First-principles data

According to DFT-HSE06, interstitial H near the interface of SiO2 on GaN(1-100) (3.3 Å into the amorphous SiO2 from interface 1, bonded to 1 O at charge +1, bonded to 1 Si at charge -1) (remark: one site in one model; a metastable level; this method missed its lab check; includes rebonding) has a mass-weighted displacement ΔQ between the charge states (0/-1) of 6.5 amu^½ Å.
According to DFT-r2SCAN, a carbon–magnesium defect pair (CSi–MgSi) in 4H-SiC (4H polytype, charge +1, Cs symmetry, local vibrational mode: the 4th highest of 4, mostly of atoms other than the defect's C, in a phonon gap) (remark: its lab check passed, but had no case like this; the ground state's spin is unsure) has an isotope shift of the harmonic wavenumber (¹³C in place of ¹²C at the defect's C) of -0.7 cm-1.
According to DFT-r2SCAN, an arsenic–sulfur defect pair (AsSi–SSi) in diamond cubic Si (most favourable atomic arrangement for each defect charge) has a relaxation volume (charge 0) of 2.3 Å³, a slope of the formation energy with tensile biaxial strain in the (001) plane (charge 0) of -18 meV/%, a slope of the formation energy with tensile strain under uniaxial stress along [110] (charge 0, minimum over orientations) of -50 meV/% and a slope of the formation energy with tensile strain under uniaxial stress along [110] (charge 0, maximum over orientations) of 33 meV/%.
According to transition-state theory on r²SCAN+rVV10, a lone Rh adatom on Rh(111) precovered with 0.25 ML of O (remark: not checked against measurements; the slab's magnetism may be an artefact; the added element's arrangement is assumed; the prefactor is assumed, and may be tenfold off) has a rate per path of hopping in the easiest direction (25 °C) of 560000 s⁻¹, a rate per path of hopping in the easiest direction (100 °C) of 1.8e+07 s⁻¹, a rate per path of hopping in the easiest direction (250 °C) of 1e+09 s⁻¹ and a rate per path of hopping in the easiest direction (400 °C) of 1.1e+10 s⁻¹.
According to rev-vdW-DF2, the band of the O-H stretch of OH bonded to two Ir (one mode per cell) at the reacting site before the step OH* → O* + H* (earlier: OH is adsorbed alone) on Ir(111) (clean) (lateral cell size 1.0 nm²) has a mean length of the stretching bonds of 0.983 Å.
According to DFT-r2SCAN, an In atom (with a share of the trapped electrons; neighbours O at 2.21, 2.22, 2.23, 2.27 and 2.46 Å; nearest metal Ga at 3.02 Å; 5.73 Å from the defect) at an O vacancy holding one H (charge -1; as H on metal; the missing O was bonded to 2 In and 2 Zn; nearest metals Zn at 1.8 Å, Zn at 1.9 Å, In at 2.4 Å, In at 3.1 Å and Zn at 3.5 Å) in amorphous In-Ga-Zn oxide (In:Ga:Zn = 2:1:3) (remark: such values missed their lab check, which had only other elements; a learned potential made the glass; the structure isn't a minimum in HSE06; it may ionize in a larger cell; metals trap two of the electrons, and in HSE06 such forms are almost never as stable as charge +1) has a quadrupole coupling C_Q of ¹¹⁵In of 161 MHz and a field-gradient asymmetry η of 0.05.
At the DFT-HSE06 level, Sc on Y's site in rhombohedral YOF (R-3m) (remark: this charge state isn't settled) shows a distance from the Sc atom to its nearest neighbour, O (charge -1) of 2.11 Å, a displacement of the Sc atom from the lattice site (charge -1) of 0.28 Å, a distance from the Sc atom to its nearest neighbour, O (charge -2) of 2.02 Å, a displacement of the Sc atom from the lattice site (charge -2) of 0.17 Å, a distance from the Sc atom to its nearest neighbour, O (charge -3) of 2.03 Å and a displacement of the Sc atom from the lattice site (charge -3) of 0.17 Å.
According to PBEsol on HSE06 geometries, vanadium (V, which isn't a vacancy) on Hf's site in monoclinic HfO2 (P21/c) (charge +2, spin 1/2, about C1 symmetry, nucleus: O with 1 V at 1.87 Å and 3 Hf at 2.29 to 2.78 Å, 2.44 Å from the atom with the most spin) (remark: a lower, rearranged state exists) has an isotropic ¹⁷O hyperfine coupling a of -13.4 MHz, an axial ¹⁷O hyperfine coupling b (A∥ = a + 2b) of -16.4 MHz, a quadrupole coupling eQVzz/h of ¹⁷O of 1.92 MHz and a net spin on the atom (in its Voronoi cell) of 0.108 electrons.
At the r²SCAN on HSE06 geometries level, a sulfur–copper defect pair (S_{O}–Cuᵢ) in low quartz (SiO₂) (charge 0, spin 1/2, about C1 symmetry, nucleus: Cu with 2 O at 2.15 to 2.22 Å, 1 S at 2.22 Å and 1 Si at 2.26 Å, part of the defect and with the most spin) (remark: transition-metal guests' couplings missed their lab check; this charge is never the stable one; the orbital term is left out, and may be large) shows an axial ⁶³Cu hyperfine coupling b (A∥ = a + 2b) of 68.9 MHz.
According to r²SCAN on HSE06 geometries, Cl on O's site next to Y on Zr's site in monoclinic ZrO2 (P21/c) (charge +1, spin 1/2, on the O site with 3 Zr at a mean 2.09 Å, about C1 symmetry, nucleus: Y with 6 O at 2.17 to 2.36 Å and 1 Cl at 2.74 Å, part of the defect, 3.76 Å from the atom with the most spin) (remark: this charge is never the stable one) has a net spin on the atom (in its Voronoi cell) of -0.001 electrons.
At the harmonic transition-state theory on optB88-vdW//rev-vdW-DF2 level, the conversion of adsorbed NH₃ and adsorbed chlorine into adsorbed NH₂ and adsorbed HCl on Al/Ru-terminated RuAl(110) (remark: the same calculation in rev-vdW-DF2 missed its lab check on barriers) shows a log10 of the forward rate constant in s⁻¹ (200 °C, per site at unit coverages) of -2.9, a log10 of the forward rate constant in s⁻¹ (300 °C, per site at unit coverages) of -0.2, a log10 of the forward rate constant in s⁻¹ (400 °C, per site at unit coverages) of 1.7 and a log10 of the backward rate constant in s⁻¹ (300 °C, per site at unit coverages) of 11.5.
According to HSE06 on r²SCAN geometries, an O atom (bonded to 1 In, 1 Ga and 1 Zn; 3.05 Å from the defect) at an O vacancy holding one H (charge +1; as H on metal; the missing O was bonded to 1 In and 2 Ga; nearest metals Ga at 1.8 Å, In at 2.3 Å, Zn at 2.8 Å, Zn at 2.8 Å and Zn at 3.1 Å) in a-InGaZnO (In:Ga:Zn = 1:2:1) (remark: such values missed their lab check; a learned potential made the glass) has a quadrupole coupling C_Q of ¹⁷O of 5.55 MHz.
According to DFT-HSE06, Cu on Ga's site in zinc-blende GaP (F-43m) (charge -1, spin 1/2, about C1 symmetry, nucleus: Cu with 4 P at 2.29 to 2.30 Å, part of the defect and with the most spin) (remark: transition-metal guests' couplings missed their lab check; the orbital term is left out, and may be large) has an axial ⁶³Cu hyperfine coupling b (A∥ = a + 2b) of -97.4 MHz.
According to HISS, Sc on B's site in cubic BAs (F-43m) (net spin 1 μB at charge +1 and 0 μB at charge 0) (remark: it has rearranged away from the named sites) has a mass-weighted displacement ΔQ between the charge states (+1/0) of 5.44 amu^½ Å and a largest displacement of an atom between the charge states (+1/0) of 0.62 Å.
According to r²SCAN+rVV10//rev-vdW-DF2, the reaction Hf(MeCp)(CH3)* → Hf(CH3)* + (MeCp)* on Si-terminated HfSi(210) (axes b < c < a) (remark: this method puts whole depositions too far uphill) has a reaction energy (each species adsorbed separately) of 1.71 eV.
According to r²SCAN+rVV10, the reaction Al(CH3)3(g) → Al(CH3)2* + CH3* (dissociative adsorption) at the two atoms of one dimer (bare Ge and bare Ge) on otherwise hydrogen-terminated Ge(001) 2x1 surface (2.56 nm² slab cell) (remark: not checked against measurements) has an adsorption energy before reaction (negative if bound) of -0.83 eV and a reaction energy (from the separated reactants to the product) of -1.93 eV.